{"formula": "AuNb4SiC2", "sg": "P-6m2", "xc": "DFT (r2SCAN)", "D(E) averaged from about 0.2 eV below to about 0.2 eV above EF [states/eV per atom]": 0.493}
{"formula": "Ga10Ru4CaSr", "sg": "C2/m", "xc": "hybrid DFT (HSE06)", "E_f [eV per atom]": -0.39}
{"formula": "Zn3HgS3Te", "sg": "P3m1", "xc": "EV93", "average electron effective mass [m_e]": 0.15}
{"formula": "Pt2GeSn", "sg": "Pmmn", "xc": "DFT-PBEsol", "D(E) averaged from about 0.4 eV below to about 0.4 eV above EF [states/eV per atom]": 0.390}
{"formula": "NbZrHf2N4", "sg": "P-6m2", "case": "(11-20) surface, 6.2 Å thick layer", "xc": "hybrid DFT (HSE06)", "remark": "doubtful: it includes the strain energy of another functional's geometry", "surface energy [J m-2]": 2.39}
{"formula": "Ga2Te5", "sg": "I4/m", "case": "Te-site Ir (3-fold site), 1-in-20 replacement", "xc": "optB88-vdW", "remark": "doubtful: it includes the strain energy of another functional's geometry", "substitution energy E_sub [eV]": 2.28}
{"formula": "Al2Nb5TiC4", "sg": "P3m1", "case": "Nb-site Zr (site 2 of 5), 1-in-20 replacement", "xc": "DFT-PBEsol", "substitution energy E_sub [eV]": -0.18}
{"formula": "CoRu5Mo", "sg": "P3m1", "case": "Mo-site W (next to 3 Co, 6 Mo and 3 Ru), 16.7% W doping", "xc": "DFT-PBEsol", "D(E) averaged from about 0.4 eV below to about 0.4 eV above EF [states/eV per atom]": 0.971, "spin polarization near EF [%]": -0.36, "maximum spin magnetic moment on a single atom [μ_B]": 1.151}
{"formula": "AlGeP", "sg": "P3m1", "xc": "DFT (r2SCAN)", "average electron effective mass [m_e]": 0.35}
{"formula": "HgCd2Te3", "sg": "Imm2", "case": "(010) surface, 13.8 Å thick layer", "xc": "HSE12", "calculated min. direct gap [eV]": 1.773}
{"formula": "Fe3CoPtNi", "sg": "P4mm", "case": "(110) surface, 7.5 Å film", "xc": "DFT-PBEsol", "calculated bandgap [eV]": 0.00}
{"formula": "InAuSc", "sg": "P-62m", "case": "(10-10) surface, 17.6 Å thick layer", "xc": "DFT (r2SCAN)", "work function φ [eV]": 4.43}
{"formula": "In3IrCa3Ge2", "sg": "P-62m", "case": "(10-10) surface, 6.3 Å thick layer", "xc": "optB88-vdW", "work function φ [eV]": 3.17}
{"formula": "Pb2STe", "sg": "R-3m", "case": "neutral Pb antisite on the Te site, 32 atoms/cell", "xc": "DFT (r2SCAN)", "net μ_spin per cell [μ_B]": 1.998, "maximum spin magnetic moment on a single atom [μ_B]": 0.375}
{"formula": "Ba2SO5", "sg": "C2", "xc": "DD-PBE0", "calculated bandgap [eV]": 4.37}
{"formula": "Ga11CdSc4", "sg": "Amm2", "case": "closely spaced dopants", "xc": "hybrid DFT (HSE06)", "remark": "doubtful: it includes the strain energy of another functional's geometry", "pair interaction energy (negative = attractive) [eV]": -0.012}
{"formula": "Pd4Ni2Ge2Si", "sg": "Amm2", "case": "(010) surface, 5.4 Å film", "xc": "hybrid DFT (HSE06)", "calculated bandgap [eV]": 0.00}
{"formula": "NbTaC2", "sg": "P31m", "xc": "rMS-RPBEl", "D(E) averaged from about 0.4 eV below to about 0.4 eV above EF [states/eV per atom]": 0.494}
{"formula": "In4Pd2Rh", "sg": "I4/mmm", "case": "neutral Pd antisite on the In site, 28-atom supercell, referenced to the pure elements", "xc": "hybrid DFT (HSE06)", "remark": "doubtful: it includes the strain energy of another functional's geometry", "defect formation energy [eV]": -0.20}
{"formula": "Mo2W2Pd7Pt", "sg": "Pmm2", "xc": "DFT (LDA)", "D(E) averaged from about 0.4 eV below to about 0.4 eV above EF [states/eV per atom]": 0.618}
{"formula": "GaNi2La", "sg": "R-3m", "xc": "MS-B86bl", "D(E) averaged from about 0.2 eV below to about 0.2 eV above EF [states/eV per atom]": 0.720, "average Fermi velocity [10⁵ m/s]": 3.918}
{"formula": "wolframite-type MoMgO4", "sg": "P2/c", "case": "Mg-site Ir, 1-in-4 replacement", "xc": "DFT (r2SCAN)", "a [angstrom]": 4.651, "unit cell dimension b [angstrom]": 5.671, "c [angstrom]": 4.933, "mean distance between the dopant and its 6 nearest neighbours [angstrom]": 2.034, "ΔV/V (per-atom volumes) [%]": -0.359}
{"formula": "Cd3Se2Te", "sg": "Fdd2", "case": "(010) surface, 6.6 Å film", "xc": "mTASK", "calculated min. direct gap [eV]": 2.873}
{"formula": "B5N3PAs", "sg": "Imm2", "xc": "DFT (r2SCAN)", "a [angstrom]": 2.864, "unit cell dimension b [angstrom]": 2.875, "c [angstrom]": 20.23}
{"formula": "L12 Ir3Ta", "sg": "Pm-3m", "case": "Ir-site Pt, 1-in-24 replacement", "xc": "MS-B86bl", "D(E) averaged from about 0.4 eV below to about 0.4 eV above EF [states/eV per atom]": 0.371}
{"formula": "PtPdLu2Si2", "sg": "Pc", "xc": "DFT (r2SCAN)", "average distance d_avg from Pt to the 3 nearest atoms [angstrom]": 2.349, "average distance d_avg from Pd to the 3 nearest atoms [angstrom]": 2.353}
{"formula": "Sn6LaMg", "sg": "P4/mmm", "case": "neutral Mg antisite on the La site, 32-atom supercell, referenced to the pure elements", "xc": "vdW-DF2", "remark": "doubtful: it includes the strain energy of another functional's geometry", "defect formation energy [eV]": 1.95}
{"formula": "TiP2S6", "sg": "R3", "case": "sheet, 2 layers", "xc": "DFT (r2SCAN)", "VBM depth below vacuum [eV]": 6.65}
{"formula": "NbTiCN", "sg": "C2/m", "case": "Ti-site W (next to 5 C and 1 N), 1-in-12 replacement", "xc": "DFT-PBEsol", "D(E) averaged from about 0.4 eV below to about 0.4 eV above EF [states/eV per atom]": 0.390}
{"formula": "Al8CoLa2", "sg": "Cmmm", "xc": "hybrid DFT (HSE06)", "D(E) averaged from about 0.4 eV below to about 0.4 eV above EF [states/eV per atom]": 0.273}
{"formula": "Al16Co7Ti6", "sg": "Fm-3m", "case": "neutral Co vacancy (site 1 of 2), 29-atom supercell, referenced to the pure elements", "xc": "hybrid DFT (HSE06)", "remark": "doubtful: it includes the strain energy of another functional's geometry", "defect formation energy [eV]": 0.55}
{"formula": "Zr4CN", "sg": "I4_1md", "case": "(110) surface, 5.4 Å thick layer", "xc": "hybrid DFT (HSE06)", "work function φ [eV]": 3.03}